1. gas-phase ion-pair formation e⁻ + TiCpCl → TiCl⁺ + Cp⁻ + e⁻: CCSD(T)//ωB97X-D3(BJ) (remark: not checked against measurements) thermochemical reaction threshold ΔE(0 K) 10.07 eV
2. reaction tmm* + O* → CH2C(CH)CH2* + OH* on Ru(0001), tmm: trimethylenemethane: harmonic transition-state theory on rev-vdW-DF2 (remark: this method missed its lab check on barriers) 200 °C forward rate constant per site at unit coverages, log10(k/s⁻¹) -5.0, 300 °C forward rate constant per site at unit coverages, log10(k/s⁻¹) -1.8, 400 °C forward rate constant per site at unit coverages, log10(k/s⁻¹) 0.5, lg(k_rev/s⁻¹) at 300 °C, site-normalised, unit coverages 5.2
3. low-density a-InGaZnO4 model with ρ = 5.53 g·cm⁻³, O atom (neighbours Zn at 1.96 Å (which has 4 O), In at 2.08 Å (4 O), In at 2.13 Å (5 O), In at 2.46 Å (5 O); 2.51 Å from the defect) at an O vacancy (charge +2; the missing O was bonded to 1 In, 1 Ga and 1 Zn; nearest metals Ga at 2.0 Å, Zn at 2.1 Å, In at 2.3 Å, Ga at 2.6 Å and Ga at 3.3 Å), 1 eV broadening applied, energy calibrant: measured ZnO peak: r²SCAN with a full core hole (remark: such values missed their lab check; a learned potential made the glass; includes a lasting rearrangement of the glass) oxygen K-edge XAS onset (0.25 Mb cross-section threshold) 531.33 eV, center of gravity of the O K-edge absorption from 528 to 548 eV 538.09 eV, energy of the 1st of 2 peaks in the oxygen K-edge X-ray absorption spectrum 535.4 eV, energy position of oxygen K-edge XANES peak 2 of 2 541.8 eV
4. low quartz (SiO2), pair made of a F interstitial defect and a Sn dopant on a Si site, charge 0, spin 1/2, about C1 symmetry, nucleus: Si with 4 O at 1.60 to 1.62 Å, 3.98 Å from the atom with the most spin: HSE (remark: HSE06, which gave the structure, may spread the hole too far; the isotropic part lacks core polarization) isotropic ²⁹Si hyperfine parameter A_iso 0.82 MHz, anisotropic ²⁹Si hyperfine constant b (A∥ = a + 2b) -0.19 MHz
5. PF3/MoSi2(10-11) (hexagonal phase, Si termination): rev-vdW-DF2 adsorption-induced change in zero-point energy 0.05 eV, net QTAIM charge on the adsorbate -0.30 e, work function shift on adsorption at 1 adsorbate per 1.07 nm² 0.17 eV, highest harmonic vibrational frequency of the adsorbate 805 cm⁻¹
6. elementary step CH3C(CH2)CH3* → CH3C(CH2)CH2* + H* at the Al/Rh-terminated (110) surface of RhAl: rev-vdW-DF2 C–H distance in the transition state, breaking bond 1.53 Å, transition-state imaginary-mode wavenumber with immobile slab atoms, sign dropped 884 cm⁻¹, transition-state net Bader charge of the adsorbate -0.18 e, E_ZPE(TS) − E_ZPE(IS) -0.15 eV
7. reaction O2* → 2 O* on Ru/Si-terminated CsCl-type RuSi(110) precovered with 13.4 O per nm², slab cell with a surface area of 0.97 nm²: optB88-vdW//rev-vdW-DF2 (remark: the same calculation in rev-vdW-DF2 missed its lab check on clean surfaces' barriers; the surface itself rearranges; the layer rearranges into a higher form than its reference, and a lower one may exist; an adsorbed state may be short-lived; it may split as it lands; the layer has a lower arrangement that the search missed; may include a further rebuilding of the surface; the path may rise further; only an estimate, as no saddle converged) activation energy (Ea) relative to the adsorbed reactant state 0.09 eV
8. BN [F-43m], Na on B's site, charge +1, 3 unpaired electrons, no free-carrier scattering, 1e20 defects/cm³: r²SCAN + T-matrix and Boltzmann transport (remark: this method missed its lab check on dopants that give free carriers; the defect's scattering is probably a little low; leaves out scattering by the defect's spin or reorientation) lattice thermal conductivity at 300 K with defect scattering from force-constant changes only 335 W/m-K
9. bare C54-phase TiSi2(001), reaction MoO2Cl2 → MoOCl* + O* + Cl* (in which further bonds part too), in-plane cell area 1.57 nm²: RPBE//r²SCAN+rVV10 (remark: not checked against measurements; other bonds change too; the slab has a lower form) reaction energy to the adsorbed products relative to the separated reactants (annealed surface) -4.02 eV
10. aqueous conversion of [TiO(H3SiO4)(OH)2]⁻ (tetrahedral, singlet, ligand bound by 1 O, protonated at O ×3) to [Ti(H3SiO4)(OH)4]⁻ (trigonal bipyramidal, singlet, ligand bound by 1 O, protonated at O ×3), balanced by liquid water; ligand, in any protonation state: silicate: PBE0-D3(BJ)/SMD//B3LYP-D4 with no outer waters (remark: not checked against measurements) standard free energy change ΔG° at 25 °C 19.0 kJ/mol
11. amorphous InGaZnO_x (In/Ga/Zn molar ratio 2/1/1), In atom (bonded to 5 O and 1 H; to 6 O without the defect; 2.18 Å from the defect) at an O vacancy holding one H (charge +1; as H on metal; the missing O was bonded to 3 In and 1 Zn; nearest metals In at 1.9 Å, In at 2.2 Å, In at 2.3 Å, Ga at 3.5 Å and Zn at 3.5 Å): LAK on r²SCAN geometries (remark: such values missed their lab check, which had only other elements; a learned potential made the glass; includes a lasting rearrangement of the glass) C_Q (e²qQ/h) of ¹¹⁵In 115 MHz
12. amorphous Si3N4 with 4.3 NH2 and 4.3 NH per nm², reaction N-H* + Mo(NtBu)2(NMe2)2 → N-Mo(NtBu)2(NMe2)* + HNMe2 (Mo(NtBu)2(NMe2)2 = bis(tert-butylimido)bis(dimethylamido)molybdenum) at a full inhibitor layer of acetylacetone (enol) (bound by Hacac + NH2* → C5H7O2* + NH3; 3.4 per nm²), 1.16 nm² cell: ωB97M-V//r²SCAN+rVV10 (remark: not checked against measurements; from a constrained structure, not a true saddle; its edge-sharing tetrahedra may be unusually reactive; one patch of a glass that a learned potential made; the slab has a lower form) transition-state energy relative to the separated reactants 6.26 eV, ΔETS, inhibited minus uninhibited surface, each at its best site 6.69 eV